Calculated properties

According to r2SCAN ΔSCF on r2SCAN+rVV10 geometries, a C atom (bonded to 3 H and O) of intact adsorbed MeOH on bare Ta(110) (coverage 0.81 per nm²) (remark: not checked against measurements; at best metastable, as a reacted form is lower) has a core-level C 1s binding-energy shift (relative to C bonded to 3 H and O in gaseous MeOH, after adding the adsorbate-free surface's work function) of -1.10 eV, an initial-state part of the C 1s shift (relative to C bonded to 3 H and O in gaseous MeOH, after adding the adsorbate-free surface's work function) of 2.04 eV and a final-state (screening) part of the C 1s shift (relative to C bonded to 3 H and O in gaseous MeOH, after adding the adsorbate-free surface's work function) of -3.14 eV. At the r2SCAN ΔSCF on r2SCAN+rVV10 geometries level, a C atom (bonded to H and 2 C, and to Mo of the surface; C-C 1.43 to 1.45 Å, C-surface Mo 2.53 Å) of intact adsorbed pyridine on bare (110)-oriented molybdenum surface (θ = 0.89 nm⁻²) (remark: not checked against measurements) shows a core-level C 1s binding-energy shift (relative to C bonded to H and 2 C in gaseous pyridine, 1.39 and 1.39 Å from its heavy neighbours, after adding the adsorbate-free surface's work function) of -1.83 eV, an initial-state part of the C 1s shift (relative to C bonded to H and 2 C in gaseous pyridine, 1.39 and 1.39 Å from its heavy neighbours, after adding the adsorbate-free surface's work function) of 1.31 eV and a final-state (screening) part of the C 1s shift (relative to C bonded to H and 2 C in gaseous pyridine, 1.39 and 1.39 Å from its heavy neighbours, after adding the adsorbate-free surface's work function) of -3.14 eV. According to r2SCAN ΔSCF on r2SCAN+rVV10 geometries, a C atom (bonded to 3 H and Al; one of 3 alike) of intact adsorbed AlMe3 on (111) surface of TiN with a full oxygen overlayer where the next nitrogen layer would lie and hydrogen on every third oxygen atom (θ = 1.08 nm⁻²) (remark: not checked against measurements; an idealized termination; the hole is probably overscreened in this small cell) has a C 1s XPS chemical shift vs. gas-phase Al(CH3)3 (its C bonded to 3 H and Al), corrected by adding the work function of the surface without the adsorbate of -2.40 eV and a final-state (screening) part of the C 1s shift (relative to C bonded to 3 H and Al in gaseous AlMe3, after adding the adsorbate-free surface's work function) of -1.47 eV. According to r2SCAN ΔSCF on r2SCAN+rVV10 geometries, a C atom (in C4F5; bonded to F and C, and to N of the surface) of reacted hexafluorobutadiene (split into C4F5 (on N) and F (on Si)) on Si3N4 (amorphous, 4.3 NH2 + 4.3 NH per nm²) (θ = 0.86 nm⁻²) (remark: not checked against measurements; one small patch, and a learned potential made the glass; the surface is metastable, as it has a lower form; other products may be lower) has a ΔBE(C 1s) vs. C bonded to 2 F and C in C4F6(g) of -4.00 eV, a C 1s chemical shift in the initial-state approximation, referenced to carbon bonded to 2 F and one C in the free C4F6 molecule of -2.71 eV and a relaxation contribution to the C 1s chemical shift, referenced to carbon bonded to 2 F and one C in the free C4F6 molecule of -1.29 eV. According to HSE06 ΔSCF on r2SCAN+rVV10 geometries, a C atom (in C7H5CoO2; bonded to H, 2 C and Co; one of 5 alike) of reacted CoCp(CO)2 (inserted into a surface Si-Si bond) on Si(100)-(2×1) with the dangling bond of every dimer atom saturated by one F (θ = 0.85 nm⁻²) (remark: not checked against measurements; other products may be lower) has a core-level C 1s binding-energy shift (relative to C bonded to H, 2 C and Co in gaseous CoCp(CO)2) of -0.26 eV. According to PBEsol ΔSCF on r2SCAN+rVV10 geometries, a C atom (bonded to 3 H and C) of intact adsorbed Pt(MeCp)Me3 on Ir(111)-(2×2)-O (θ = 1/4, fcc sites) (θ = 0.98 nm⁻²) (remark: not checked against measurements) has a core-level C 1s binding-energy shift (relative to C bonded to 3 H and C in gaseous Pt(MeCp)Me3, after adding the adsorbate-free surface's work function) of -0.02 eV. At the HSE06 ΔSCF on r2SCAN+rVV10 geometries level, a C atom (bonded to 3 H and C) of intact adsorbed EtOH on clean InP(110) (θ = 0.68 nm⁻²) (remark: not checked against measurements) shows a core-level C 1s binding-energy shift (relative to C bonded to 3 H and C in gaseous EtOH) of -0.51 eV. At the r2SCAN ΔSCF on r2SCAN+rVV10 geometries level, a C atom (bonded to H, O and C) of intact adsorbed butanal on dried a-SiO2 with strained, exposed Si atoms and 1.4 free OH groups per nm² (θ = 0.69 nm⁻²) (remark: not checked against measurements; one small patch, and a learned potential made the glass; the surface is metastable, as it has a lower form; at best metastable, as a reacted form is lower; less sure, as electrons probably drifted into a level that the hole pulls down) shows a core-level C 1s binding-energy shift (relative to C bonded to H, O and C in gaseous butanal) of 0.84 eV and a final-state (screening) part of the C 1s shift (relative to C bonded to H, O and C in gaseous butanal) of -2.04 eV.